Computed values

[PBEsol] NiAs-type CrTe, under biaxial strain of -3% in the (0001) plane: magnetic moment = 1.6 μ_B/atom [experiment: unstrained CrTe (P63/mmc): saturation moment per atom 1.25 μB (0 K)]